formula, space group, system, functional, calculated band gap [eV]
Au6Ag2In (010) surface, "C2/m, #12", film 8.3 angstroms in thickness, hybrid DFT (HSE06), 0.00
Li2PdI6, "P-31m, #162", -, HISS+SOC, 1.14